Simulation summary

## clean Cu(100), ordered monolayer of the amine C10H6F17N (R-NH2 → RNH2*, R = 1H,1H,2H,2H-perfluorodecyl), 2.25 molecules per nm², 1 per cell
r²SCAN+rVV10 on rev-vdW-DF2 geometries results
remark: not checked against measurements
per-molecule reaction energy ΔEr (from the uncoated surface and gaseous reactant, ΔEr < 0 favorable): -1.84 eV
bare-surface work function Φ0: 4.65 eV

## uncovered (110) surface of SnO2 with the rutile structure, ordered monolayer of the phosphonic acid C11H25O4P (R-PO(OH)2 → RPO3H* + H*, R = 11-hydroxyundecyl, H* on a surface anion), 2.33 molecules per nm², 1 per cell
optB88-vdW on rev-vdW-DF2 geometries results
remark: not checked against measurements; sensitive to the slab's thickness; protons moved, so the layer isn't quite the equation's product
per-molecule reaction energy ΔEr (from the uncoated surface and gaseous reactant, ΔEr < 0 favorable): -5.04 eV

## bare TiC(100), ordered monolayer of the thiol C6H6S (R-SH → RS* + ½ H2, R = phenyl), 3.06 molecules per nm², 2 per cell
r²SCAN+rVV10 on rev-vdW-DF2 geometries results
remark: not checked against measurements
per-molecule reaction energy ΔEr (from the uncoated surface and gaseous reactant, ΔEr < 0 favorable): -1.20 eV
bare-surface work function Φ0: 4.55 eV

## clean Ag(111), ordered monolayer of the phosphonic acid C11H23O3P (R-PO(OH)2 → RPO3H* + ½ H2, R = undec-10-enyl), 3.97 molecules per nm², 2 per cell
optB88-vdW on rev-vdW-DF2 geometries results
remark: not checked against measurements
per-molecule reaction energy ΔEr (from the uncoated surface and gaseous reactant, ΔEr < 0 favorable): -2.43 eV